TlCdPuBr₆ [P3̄1c, trigonal]
functional: r2SCAN+U
other spins edge below the valence band top: 0.48 eV
other spins edge above the conduction band bottom: 1.16 eV